Simulation summary

1. Na2MnSiO4 (Pc), neutral V_O (site 2 of 4), 32-atom cell: r2SCAN+rVV10 net spin moment of the cell 20 μB, largest spin moment on one atom 4.175 μB
2. CaTi2O4-type MgAl2O4, Mo_Mg, 1 in 6: r2SCAN+rVV10 net spin moment of the cell 4 μB, largest spin moment on one atom 2.433 μB
3. LuH2O2Cl (Pnma), P_O (site 1 of 2), 1 in 16: r²SCAN net spin moment of the cell 1 μB
4. Ba2V3O9 (P2_1), W_V (site 2 of 3), 1 in 6: r²SCAN net spin moment of the cell 3 μB, largest spin moment on one atom 1.226 μB
5. YGaAl2N4 (Pm), Zn substituting for Ga, 1 in 4: LDA net spin moment of the cell 0.999 μB, largest spin moment on one atom 0.233 μB
6. Al2S3 (I4_1md), Sb_S (3-fold site), 1 in 24: r²SCAN net spin moment of the cell 1 μB, largest spin moment on one atom 0.319 μB
7. rock-salt MgSe (Fm-3m), P substituting for Mg, 1 in 16: PBEsol net spin moment of the cell 0.999 μB, largest spin moment on one atom 0.304 μB
8. RbMgBiCl6 (P312), neutral Cl vacancy, 27-atom cell: LDA net spin moment of the cell 1 μB, largest spin moment on one atom 0.710 μB
9. SrCaSn2O6 (Pmn2_1), Na_Ca, 1 in 4: r²SCAN (remark: doubtful) net spin moment of the cell 0.230 μB, largest spin moment on one atom 0.021 μB
10. Na2B2Se7 (P-1), neutral V_B, 44-atom cell: r²SCAN net spin moment of the cell 1 μB, largest spin moment on one atom 0.325 μB
11. CsPbIrH6 (P3m1), neutral V_Cs, 72-atom cell: LDA net spin moment of the cell 0.955 μB, largest spin moment on one atom 0.185 μB
12. Ba3Mn2WO9 (P-3m1), neutral V_Mn, 30-atom cell: SCAN0 net spin moment of the cell 9 μB, largest spin moment on one atom 3.008 μB
13. La2CN3Cl (Cmmm), neutral V_La (6-fold site), 28-atom cell: LDA net spin moment of the cell 1 μB, largest spin moment on one atom 0.365 μB
14. Sr3Ga3Ge2TaO14 (P321), Fe_Ge, 1 in 4: r2SCAN+rVV10 net spin moment of the cell 4 μB, largest spin moment on one atom 2.984 μB
15. ScInAl2N4 (Pmm2), Cd_Al (site 1 of 2), 1 in 8: PBEsol (remark: doubtful) net spin moment of the cell 0.000 μB, largest spin moment on one atom 0.000 μB
16. InAl7As8 (Pmm2), neutral V_As (site 2 of 6), 32-atom cell: LDA (remark: doubtful) net spin moment of the cell 0.919 μB
17. Co3Cu4Al7 (P4/mmm), Zn substituting for Al (site 1 of 4), 7.14% Zn: r²SCAN (remark: doubtful) net spin moment of the cell 3.322 μB
18. Fr4AuCl3 (Cmmm), neutral Fr_i, 32-atom cell: r2SCAN+D4 (remark: doubtful) net spin moment of the cell 0.500 μB, largest spin moment on one atom 0.032 μB
19. NaGaBr4 (Pnma), neutral V_Na, 24-atom cell: PBEsol (remark: doubtful: the moment doesn't fit the electron count, so bands are partly filled on this k-mesh) net spin moment of the cell 0.811 μB, largest spin moment on one atom 0.096 μB
20. Sc6ReO12 (R-3), neutral V_Sc, 38-atom cell: PBEsol (remark: doubtful: the cell isn't fully relaxed) net spin moment of the cell 1 μB, largest spin moment on one atom 0.249 μB
21. chalcopyrite CuAlS2 (I-42d), Pd_Al, 1 in 8: optB88-vdW (remark: doubtful: the moment doesn't fit the electron count, so bands are partly filled on this k-mesh) net spin moment of the cell 1.585 μB, largest spin moment on one atom 0.454 μB
22. MgVO3 (Cmcm), Sb_Mg, 25% Sb: PBEsol net spin moment of the cell 5 μB, largest spin moment on one atom 1.310 μB
23. Rb2GeAs2 (Ibam), S_As, 1 in 12: r²SCAN net spin moment of the cell 1 μB, largest spin moment on one atom 0.186 μB
24. Sr2FeAlO6 (P4/mmm), neutral V_Al, 40-atom cell: r²SCAN (remark: doubtful) net spin moment of the cell 15.08 μB
25. post-perovskite MgGeO3 (Cmcm), Nb_Mg, 1 in 6: WC (remark: doubtful: the moment doesn't fit the electron count, so bands are partly filled on this k-mesh) net spin moment of the cell 1.835 μB, largest spin moment on one atom 1.301 μB
26. InGaSe2 (Pmm2), Pb_Ga (site 2 of 2), 1 in 8: r2SCAN+D3(BJ) (remark: doubtful) net spin moment of the cell 0.333 μB, largest spin moment on one atom 0.058 μB
27. Cd2HgZnS4 (Pm), Cu substituting for Hg, 1 in 4: r²SCAN net spin moment of the cell 0.969 μB, largest spin moment on one atom 0.374 μB
28. Ga2Se2Te (I4_1md), Ni_Ga, 1 in 16: PBEsol net spin moment of the cell 1 μB, largest spin moment on one atom 0.524 μB
29. triclinic BiTaO4, Zn_Ta (site 1 of 2), 1 in 4: EV93 net spin moment of the cell 0.998 μB, largest spin moment on one atom 0.200 μB
30. BPSe4 (I-4), neutral H_i, 30-atom cell: HLE17 net spin moment of the cell 1 μB, largest spin moment on one atom 0.235 μB
31. WMo3 (Fm-3m), Fe_Mo (next to 4 Mo and 4 W), 8.33% Fe: optPBE-vdW (remark: doubtful: the moment doesn't fit the electron count, so bands are partly filled on this k-mesh) net spin moment of the cell 2.505 μB, largest spin moment on one atom 2.153 μB
32. thortveitite-type In2Si2O7, As_O (site 3 of 3), 1 in 28: r²SCAN net spin moment of the cell 1 μB, largest spin moment on one atom 0.343 μB